Calculated properties

formula  symmetry  theory  magnetic moment [μ_B/atom]
Co₃PtCu₃  No. 44  DFT-PBEsol  0.71
Au4MnGa  Cmmm  HSE12  0.74